Simulation summary

| formula | space group | case | functional | remark | result |
|---|---|---|---|---|---|
| tetragonal YNbO4 | I41/a | Nb vacancy | r2SCAN with HSE06 band edges | - | unpaired electrons (charge -3) 0.00; unpaired electrons (charge -5) 0.00 |
| Li$_6$NBr$_3$ | No. 73 | C dopant on a N site, on the 8a site, fractional coordinates 0, 0, 0 | r2SCAN with HSE06 band edges | - | unpaired electrons (charge +1) 2; unpaired electrons (charge 0) 1; unpaired electrons (charge -1) 0.00 |
| CdZnSe$_2$ | No. 115 | antisite Se on the Cd sublattice | r2SCAN+rVV10 with HSE06 band edges | further charges may be stable | unpaired electrons (charge +2) 0.00; unpaired electrons (charge +1) 1; unpaired electrons (charge 0) 0.00; unpaired electrons (charge -2) 0.00 |
| MgGa$_2$SnAs$_4$ | No. 121 | Sb dopant on a Sn site | r2SCAN+rVV10 with HSE06 band edges | - | unpaired electrons (charge +1) 0.00; unpaired electrons (charge 0) 1 |
| rhombohedral YOF | No. 166 | antisite O on the F sublattice | r2SCAN with HSE06 band edges | - | unpaired electrons (charge +2) 1; unpaired electrons (charge +1) 0.00; unpaired electrons (charge -1) 0.00 |
| CaAg$_2$O$_4$ | No. 88 | Y dopant on a Ca site | r2SCAN with HSE06 band edges | further charges may be stable | unpaired electrons (charge +1) 0.00; unpaired electrons (charge 0) 1 |
| Bi2Ti2O7 | C2/m | Ti vacancy | r2SCAN with HSE06 band edges | further charges may be stable | unpaired electrons (charge -4) 0.00 |
| Ag2SnTeS2 | Imm2 | F on Te's site | r2SCAN+rVV10 with HSE06 band edges | - | unpaired electrons (charge +1) 0.00; unpaired electrons (charge 0) 1; unpaired electrons (charge -1) 0.00 |
| molybdenite (MoS$_2$) | No. 194 | Cr interstitial | r2SCAN+rVV10 with HSE06 band edges | further charges may be stable | unpaired electrons (charge +2) 4; unpaired electrons (charge +1) 5 |
| Sr$_3$ZnPtO$_6$ | No. 167 | N dopant on an O site | r2SCAN with HSE06 band edges | - | unpaired electrons (charge +1) 2; unpaired electrons (charge 0) 1; unpaired electrons (charge -1) 0.00 |
| Ba$_5$Si$_2$N$_6$ | No. 19 | Si vacancy defect, on the 4a site, fractional coordinates 0.19, 0.38, 0.15 | r2SCAN with HSE06 band edges | - | unpaired electrons (charge +4) 0.00; unpaired electrons (charge +2) 0.00; unpaired electrons (charge +1) 1 |
| La$_3$BeAlS$_7$ | No. 173 | Li dopant on a Be site | r2SCAN with HSE06 band edges | - | unpaired electrons (charge +1) 0.00; unpaired electrons (charge 0) 1; unpaired electrons (charge -1) 0.00 |
| C$_{12}$H$_{16}$CaK$_2$N$_{12}$O$_{16}$ | No. 12 | N vacancy defect, 4g site at (0, 0.15, 0) | r2SCAN+rVV10 with HSE06 band edges | further charges may be stable | unpaired electrons (charge +1) 0.00; unpaired electrons (charge 0) 1; unpaired electrons (charge -1) 0.00 |
| InSiSe$_3$ | No. 162 | In vacancy defect | r2SCAN+rVV10 with HSE06 band edges | further charges may be stable | unpaired electrons (charge +3) 0.00; unpaired electrons (charge +1) 0.00; unpaired electrons (charge -1) 0.00; unpaired electrons (charge -2) 1; unpaired electrons (charge -3) 0.00 |
| OsSbSe | No. 14 | As dopant on a Se site | r2SCAN with HSE06 band edges | further charges may be stable | unpaired electrons (charge 0) 1; unpaired electrons (charge -1) 0.00 |
| B-Ta$_2$O$_5$ | No. 15 | W dopant on a Ta site | r2SCAN with HSE06 band edges | - | unpaired electrons (charge +1) 0.00; unpaired electrons (charge 0) 1; unpaired electrons (charge -1) 2; unpaired electrons (charge -2) 3 |